First-principles data

Compound & System & Method & Remark & Result \\
\hline
baddeleyite-type HfO$_2$ & Ag at an interstitial site (Ag$_{\mathrm{i}}$), net spin 1 μB at charge 0 and 0 μB at charge -1 & HSE & one charge is never the lowest (negative U); one vibration describes it poorly; the host also self-traps holes; such barriers missed their lab check, and real ones can be far lower & Marcus barrier for hole capture in charge state -1 2.28 eV \\
Si & Cl at a substitutional site (Cl$_{\mathrm{Si}}$), net spin 0 μB at charge +1 and 1 μB at charge 0 & r²SCAN & the spin is unsure; may be a broken-symmetry spin state; such barriers missed their lab check, and real ones can be far lower & Marcus barrier for hole capture in charge state 0 0.34 eV \\